DFT results

compound & case & method & remark & result \\
\hline
individual C atom on the (100) surface of Ni & - & RPBE & not checked against measurements & atomic adsorption energy with respect to the isolated atom (negative means binding) -7.664 eV \\
free-standing ZrO$_{2}$ slab (parent phase: non-polar orthorhombic Pbcn, orientation: (010), cation layers: 6) & top and bottom surfaces each with 1 H$_{2}$O added per 26 Å², Miller indices of the 5.0 × 5.6 × 5.2 Å cell & one-shot HSE06 on r2SCAN+rVV10 orbitals and geometries & not checked against measurements; the Pbcn crystal isn't quite a minimum; the bare film is only metastable; it may have no barrier to the lower form; sensitive to the arrangement of H; only metastable & ionisation potential shift relative to the clean slab (measured from the bulk valence band maximum, averaged over the two faces) 2.38 eV \\
adsorbed H atom on TiSi(210) with mixed Si–Ti termination & axes b < c < a, the most weakly bound atom of an adsorbed layer of 10.3 H atoms/nm² (10 per cell), with the others left on the surface, most stable site & rev-vdW-DF2 & - & vertical position of H above the clean surface's outermost atoms 1.08 Å; shortest H–Si distance 1.63 Å; shortest H–Ti distance 2.02 Å; distance between H and its nearest H neighbour in the adsorbed layer 2.28 Å; net charge on hydrogen (Bader partitioning) -0.58 e \\
the reaction O2* → 2 O* on Ir(111) precovered with 1.9 (Cp) per nm² & 1.61 nm² cell & optB88-vdW//rev-vdW-DF2 & the same calculation in rev-vdW-DF2 missed its lab check on clean surfaces' barriers; the layer has a lower arrangement that the search missed; the clean surface's cell may differ in width & transition-state energy relative to that on the clean surface, both referenced to the gas phase -0.19 eV \\
SiH$_{3}$ on δ-Ni$_{2}$Si(100) in the b < a < c setting, Ni-terminated, precovered with CH$_{3}$ (7.6 nm⁻²) & 1.05 nm² surface supercell & rev-vdW-DF2 & the search may have missed a lower arrangement of the layer & minimum adsorbate–surface Si–Ni distance 2.24 Å; shortest Si(adsorbate)–Si(surface) bond length 2.91 Å; minimum adsorbate–surface H–Ni distance 1.55 Å; longest Si-H bond length in the adsorbate 1.71 Å \\
amorphous indium gallium zinc oxide with an atomic ratio of In:Ga:Zn = 10:1:1 & In atom (neighbours O at 2.03, 2.07, 2.10 and 2.15 Å; nearest metal In at 3.21 Å; 2.39 Å from the defect) at an O vacancy holding one H (charge 0; as H on metal; the missing O was bonded to 2 In and 1 Ga; nearest metals In at 2.1 Å, Ga at 2.2 Å, In at 2.4 Å, Zn at 3.8 Å and In at 3.9 Å) & r²SCAN & not checked against measurements; a learned potential made the glass; it may ionize in a larger cell; this method's Ga and In couplings were 30 to 70% too small in two measured radicals; the isotropic part lacks core polarization; this form is never the stable one in HSE06 & isotropic ¹¹⁵In HFCC 221 MHz; weakest principal hyperfine coupling to the indium-115 nucleus 204 MHz; principal value of A(¹¹⁵In) with the second-largest magnitude 206 MHz; largest-magnitude principal value of the ¹¹⁵In hyperfine tensor 252 MHz \\
hexagonal La$_{2}$O$_{3}$ & Mn dopant on a La site (MnLa), charge +1, spin 3/2, about Cs symmetry, nucleus: O with 1 Mn at 1.76 Å and 3 La at 2.41 to 2.44 Å, 1.76 Å from the atom with the most spin & DD-PBE0 on HSE06 geometries & this charge is never the stable one & a$_{iso}$(¹⁷O) -1.58 MHz; ¹⁷O dipolar hyperfine coupling T (A∥ = a$_{iso}$ + 2T) 6.93 MHz; ¹⁷O C$_{Q}$ -6.20 MHz; spin-up minus spin-down electron count in the atom's Voronoi cell 0.013 electrons \\
(101) surface of α-cristobalite SiO$_{2}$ with a single-silanol density of 4.9 nm⁻² & C atom (in C9H16HfN2; bonded to H, 2 C and Hf; one of 5 alike) of the adsorbed product of the step O-Hf(C5H5)(NMe2)2* + H → O-Hf(C5H5)(NMe2)(NMeCH2)* + H2 (earlier: HfCp(NMe2)3 binds at O-H and loses NMe2 as HNMe2), coverage 0.61 × 10¹⁴ cm⁻² & HSE06 ΔSCF on r2SCAN+rVV10 geometries & not checked against measurements; the product may have lower forms & carbon 1s core-electron binding energy shift (ΔCEBE) relative to C bonded to H, 2 C and Hf in tris(dimethylamino)cyclopentadienyl hafnium vapor 0.25 eV \\
6-layer stack of BN in Ab Bc Ab Ca Ab Bc stacking & stacking written from the bottom layer up, anion sites capitalized & LDA & not checked against measurements & interlayer gap d between layers 1 and 2 from the bottom, measured between facing atomic planes 3.227 Å; interlayer gap d between layers 2 and 3 from the bottom, measured between facing atomic planes 3.232 Å; interlayer gap d between layers 3 and 4 from the bottom, measured between facing atomic planes 3.229 Å; interlayer gap d between layers 4 and 5 from the bottom, measured between facing atomic planes 3.229 Å; interlayer gap d between layers 5 and 6 from the bottom, measured between facing atomic planes 3.228 Å \\
F on O's site in amorphous In-Zn oxide (In:Zn = 2:1) & mean over sites & HSE06 (relaxed in HSE06) & a learned potential made the glass; not checked against measurements; the sites that gave a value needn't be typical; some of the neutral vacancies are shallow in r2SCAN, and may ionise in a larger cell & Fermi level, counted upwards from the conduction band minimum, at which the ion takes two electrons and parts into a neutral O vacancy and a distant ion (charge +1) 0.83 eV \\
TiO$_{2}$ in non-crystalline form & one N2 molecule, at one cell's bottleneck, in a ring of 7 Ti and 7 O atoms, centred 0.75 Å from the nearest atom of the undisturbed glass, closest contact N to O 2.07 Å & r2SCAN+rVV10 & a learned potential made the glass; bonds of the glass change; a lower path may be missing & length of the diffusive jump over the energy barrier 3.6 Å; greatest start-to-end displacement of an atom of the glass matrix in the activated hop 0.8 Å; E$_{TS}$ − E(shallower site) for that single hop at coarser settings 0.78 eV; activation energy for that single hop out of the deeper well (coarser computational settings) 1.43 eV \\
Ru(acac)3* on Ru(10$\bar{1}$5) with 10.6 B* per nm² & 1.69 nm² cell, acac: acetylacetonate & rev-vdW-DF2 & this method missed its lab check on clean surfaces; the surface itself rearranges; the program warned about an electronic state; the search may have missed a lower arrangement of the layer & energy of adsorption (negative = exothermic) -3.18 eV \\
adsorbate-free wurtzite-structure ZnO(10$\bar{1}$0) & ordered monolayer of the sulfonic acid C4H10O3S (R-SO3H → RSO3* + H*, R = butyl, H* on a surface anion) & optB88-vdW on rev-vdW-DF2 geometries & not checked against measurements; a small difference, which magnifies errors & grafting energy per additional molecule between grafting densities of 2.39 and 2.98 nm⁻² (negative = favourable) -3.7 eV; grafting energy per additional molecule between grafting densities of 2.98 and 3.98 nm⁻² (negative = favourable) -2.1 eV \\
gas-phase oxygen transfer Rh(acac) + N2O → RhO(acac) + N2 & acac: acetylacetonate & r2SCAN-D4//ωB97X-D3(BJ) & the same calculation in ωB97M-V missed its lab check on activation energies; a ground state's spin is unsure; a lower saddle may exist; a far lower saddle may exist & activation enthalpy at 298 K relative to the separated reactants on the triplet surface -34.5 kJ mol⁻¹ \\
amorphous indium zinc oxide with an atomic In:Zn ratio of 5:1 & In atom (bonded to 5 O; 3.42 Å from the defect) at an O vacancy (charge +2; the missing O was bonded to 3 In and 1 Zn; nearest metals In at 2.2 Å, In at 2.3 Å, Zn at 2.7 Å, In at 2.7 Å and In at 3.4 Å) & r²SCAN & such values missed their lab check, which had only other elements; a learned potential made the glass & ¹¹⁵In NMR quadrupolar coupling parameter C_Q 313 MHz; quadrupole asymmetry parameter η 0.37 \\
theta-Al$_{2}$O$_{3}$ & vacancy–H complex (Va$_\text{Al}$–H$_\text{i}$), charge 0, spin 1, on the Al site with 4 O at a mean 1.77 Å, about C1 symmetry, nucleus: O with 3 Al at 1.80 to 1.94 Å, 3.05 Å from the atom with the most spin & r2SCAN on HSE06 geometries & - & ¹⁷O C$_{Q}$ -6.39 MHz; spin-up minus spin-down electron count in the atom's Voronoi cell 0.476 electrons \\
reaction Ni(iPr-amd)2(g) + Al(CH3)3(g) + 1/2 H2(g) → NiAl(s) + 2 CH3CH(CH3)NC(CH3)NC(CH3)CH3(g) + 3 CH4(g) & iPr-amd: N,N'-diisopropylacetamidinate & ωB97M-V with measured sublimation enthalpies and rev-vdW-DF2's formation energy of the solid & this method missed its lab check & Δ$_{r}$H(298 K) -2.38 eV \\
aqueous cleavage of the Si-C bond of Si(OH)-CH2 at a corner of the cage Si4(CH2)6, whose other corners bear H (a cluster model of SiC) by acid hydrolysis with H3O⁺ & 3 additional explicit water molecules, 1 M etchant, dissociative pathway & ωB97M-V/SMD//B3LYP-D4 & this method missed its lab check; probably too high, as the hydronium must stay beside the bond & gas-phase electronic energy component of the Gibbs free energy of activation at 25 °C 27.9 kJ mol⁻¹; implicit-solvent correction to the activation free energy at 25 °C 70.2 kJ mol⁻¹; zero-point vibrational energy (ZPVE) contribution to the Gibbs energy of activation at 25 °C 2.8 kJ mol⁻¹; ΔH$_{therm}$ contribution to ΔG‡(25 °C) -2.1 kJ mol⁻¹; ΔG‡ − ΔH‡ at 25 °C (entropic term, −TΔS‡) 59.0 kJ mol⁻¹ \\
α-GaN & As–Li complex (AsN–LiGa), lowest formation energy configuration for each q & HSE & not checked against measurements & formation energy relative to the unstrained crystal at -1.5% hydrostatic volume strain, charge -1, Fermi energy at the valence band edge 257 meV; formation energy relative to the unstrained crystal at +1.5% hydrostatic volume strain, charge -1, Fermi energy at the valence band edge -260 meV; change in defect formation energy at -2% biaxial strain in the (001) plane for charge state -1, with the Fermi level at the VBM 654 meV; change in defect formation energy at +2% biaxial strain in the (001) plane for charge state -1, with the Fermi level at the VBM -836 meV; change in defect formation energy at -1% strain under uniaxial stress along [100] for charge state -1, most favorable orientation, Fermi level at the VBM 75 meV; change in defect formation energy at +1% strain under uniaxial stress along [100] for charge state -1, most favorable orientation, Fermi level at the VBM -155 meV \\
m-HfO$_{2}$ & Br dopant on an O site (BrO), 4e lattice site, 3 Hf and 1 O in the nearest-neighbour shell, mean separation 2.19 Å, formation energies referenced to the elements in their standard phases & HSE & not checked against measurements & formation energy (charge +3, Fermi level at VBM) 1.05 eV \\
TiN(111)/o-Hf$_{0.5}$Zr$_{0.5}$O$_{2}$/TiN(111) capacitor with 5.6 excess O atoms/nm² & added Y atom (bonded to 7 O at 2.16 to 2.69 Å; 2.9 Å into the orthorhombic Hf0.5Zr0.5O2 from the electrode's outer plane that the polarization points towards) at Y on Hf's site (2.9 Å into the orthorhombic Hf0.5Zr0.5O2 from the electrode's outer plane that the polarization points towards) in a stack & LAK ΔSCF on r2SCAN geometries & atoms' shifts narrowly missed their lab check; one small model of the interface; the oxide has a head-to-head domain wall; a final state screened by an electron from the metal, up to 1 eV under the poorly screened one; the oxide's binding energies are probably too high & E$_{B}$^F(Y 3d, solid) − E$_{B}$^V(Y 3d, YF$_{3}$ gas) -8.03 eV \\
Al diffusion along the Σ19 (116)[1-10] symmetric tilt grain boundary in bcc Mo & - & RPBE & the same calculation in r2SCAN missed its lab check & diffusion barrier of the Al_MoV_Mo pair along [1$\bar{1}$0] 1.32 eV; migration energy of the Al interstitial or interstitialcy along [1$\bar{1}$0] 1.17 eV \\
clean 2×1-reconstructed Si$_{0.25}$Ge$_{0.75}$(001) surface & band of the antisymmetric P-H stretch of PH2 bonded to Si (one mode per cell) at the reacting site after the step PH3(g) → PH2* + H* (at the two atoms of one dimer (bare Si and bare Si)), 2.5 nm² supercell & rev-vdW-DF2 & not checked against measurements; the product may have lower forms & IR intensity per cell with the field normal to the surface 2.9 km/mol \\
cubic In$_{2}$O$_{3}$ & As dopant on an O site (AsO), charge +2, spin 1/2, about C1 symmetry, nucleus: O with 4 In at 2.12 to 2.25 Å, 2.95 Å from the atom with the most spin & HSE & this charge is never the stable one & a$_{iso}$(¹⁷O) -17.6 MHz; ¹⁷O dipolar hyperfine coupling T (A∥ = a$_{iso}$ + 2T) -9.06 MHz; ¹⁷O C$_{Q}$ 2.04 MHz; η 0.56; spin-up minus spin-down electron count in the atom's Voronoi cell 0.056 electrons; net s-electron spin within the atom's projector augmented-wave sphere 0.002 electrons \\